Calculated properties

Formula & Space group & Case & Method & Result \\
\hline
ponomarevite (Cu4K4OCl10) & - & - & r²SCAN+U & average atomic basin volume of potassium from Bader analysis 21.7 Å³; average atomic basin volume of copper from Bader analysis 11.6 Å³; average atomic basin volume of oxygen from Bader analysis 10.7 Å³; average atomic basin volume of chlorine from Bader analysis 32.7 Å³ \\
CrGeOS & Amm2 & - & r²SCAN+rVV10 & mean Bader charge on chromium atoms 1.45 e; mean Bader charge on germanium atoms 0.60 e; mean Bader charge on oxygen atoms -1.22 e; mean Bader charge on sulfur atoms -0.83 e \\
Ni5Si & Cmmm & - & DFT-r2SCAN & V/N 10.4 Å^3/atom \\
ScZr2C2 & Immm & - & DFT-r2SCAN & real part of the dielectric function at 633 nm 4.9; ε2 at 633 nm 11 \\
Ga2ZnPdSc4 & R-3m & - & DFT-r2SCAN & B0 93 GPa \\
In3SrBa2 & Cmmm & - & DFT-r2SCAN & electronic density of states at the Fermi level N(EF) 0.56 per eV per atom \\
Ag3SnF8 & C222 & 119Sn Mössbauer spectrum & DFT-r2SCAN & Sn isomer shift relative to CaSnO3 or SnO2 -0.21 mm/s; Mössbauer quadrupole splitting of tin -0.44 mm/s; principal component of the electric field gradient at the tin site 4.67 ×10²¹ V/m²; η of the EFG at Sn 0.92 \\
SrInSnH & P3m1 & - & r²SCAN+rVV10 & principal component of the electric field gradient at the strontium site 2.64 ×10²¹ V/m²; η of the EFG at Sr 0.00; Sr NQCC (absolute value) 19.5 MHz; highest pure quadrupole resonance frequency of strontium 3.25 MHz; principal component of the electric field gradient at the indium site 7.63 ×10²¹ V/m²; η of the EFG at In 0.00 \\